DFT results

crystal  symmetry  case  method  ΔE vs. the undeformed cell [meV atom⁻¹]  uniaxial stress (+ tensile, − compressive) [GPa]
α-GaPO₄  No. 152  uniaxial strain ∥ [112̄0]: -1.5%, transverse dimensions constant  PBE  0.897  -0.961